Computed values

Co1 Ir1 Nb2 Si4 Zr2 (space group No. 21) by BLYP → DOS within ~0.2 eV of EF 0.918 states/eV per atom, degree of spin polarisation around EF -7.83 %, maximum site-projected spin moment 0.888 Bohr magnetons
MnNiPdSe6 (space group P312) by r²SCAN+rVV10 (remark: not the ground state) → DOS within ~0.2 eV of EF 0.322 states/eV per atom, degree of spin polarisation around EF 22.53 %, maximum site-projected spin moment 3.287 Bohr magnetons
silver antimonide AgSb (space group No. 11) by HISS → DOS within ~0.2 eV of EF 0.323 states/eV per atom, ⟨vF⟩ 10.54 10⁵ m/s
C15b CaMgNi4 by DFT (PBEsol) → DOS within ~0.2 eV of EF 1.069 states/eV per atom
Ti5Cu intermetallic (space group No. 123) by DFT-LDA → DOS within ~0.2 eV of EF 1.158 states/eV per atom
Ta5Cr intermetallic (space group No. 12), +2% strain along [001], no Poisson relaxation by DFT (PBEsol) → DOS within ~0.2 eV of EF 1.229 states/eV per atom, strain energy 6.029 meV per atom, longitudinal stress in uniaxial tension (+) or compression (−) 5.593 GPa
Y3Si2 (space group P4/mbm) by hybrid DFT (HSE06) → DOS within ~0.2 eV of EF 0.705 states/eV per atom
ZrNi2Hg3 intermetallic (space group No. 191) by r²SCAN+rVV10 → DOS within ~0.2 eV of EF 0.669 states/eV per atom